Simulation summary

At the r²SCAN level, Li migration by the interstitial mechanism in 3C-SiC (F-43m) (path: the lowest for long-range travel, charge +1) (remark: not checked against measurements) shows a migration energy E_m at ΔV/V_0 = -1.5% (hydrostatic) of 2.058 eV, a migration energy E_m at ΔV/V_0 = +1.5% (hydrostatic) of 1.989 eV, a diffusion barrier with -2% equibiaxial strain applied in the (001) plane (most favourable orientation) of 2.075 eV, a diffusion barrier with +2% equibiaxial strain applied in the (001) plane (most favourable orientation) of 1.951 eV, an E_m under [110] uniaxial stress at -1% strain (most favourable orientation) of 2.008 eV and an E_m under [110] uniaxial stress at +1% strain (most favourable orientation) of 1.977 eV.
According to r²SCAN, Vac_{O}-mediated C_{O} diffusion in monoclinic hafnium dioxide (P2₁/c, no. 14) (path: the lowest for long-range travel along one line, charge 0) (remark: not checked against measurements) has a migration energy E_m at ΔV/V_0 = -1.5% (hydrostatic) of 3.002 eV, a migration energy E_m at ΔV/V_0 = +1.5% (hydrostatic) of 2.569 eV, an E_m at -2% biaxial (001) in-plane strain of 2.481 eV, an E_m at +2% biaxial (001) in-plane strain of 2.796 eV, a migration energy at -1% strain under uniaxial stress along [100] of 2.998 eV and a migration energy at +1% strain under uniaxial stress along [100] of 2.577 eV.